DFT results

Ca1 F6 Mn1 (No. 225), Ga substitutional on Mn (Ga$_\text{Mn}$), 1-in-4 replacement by HLE17 -> net spin moment of the cell 8 μB, largest spin moment on one atom 2.874 μB
ordered Sn$_{0.5}$Ge$_{3.5}$C(100) (No. 119), slab thickness = 7.4 Å by GGA-PBEsol -> mean distance to the nearest neighbour 2.222 Å, distance between the film's outermost nuclei 7.170 Å, shortest distance between two atoms 1.926 Å
F6 Fr1 Rh1 (No. 148) by HISS -> theoretical gap between filled and empty levels 2.945 eV, largest spin moment on one atom 1.298 μB
Au1 N2 Sb1 Ti4 (No. 187), Sn substitutional on Sb (Sn$_\text{Sb}$), 1-in-4 replacement by PET-OMAD-S (machine-learned potential) -> substitution energy -0.31 eV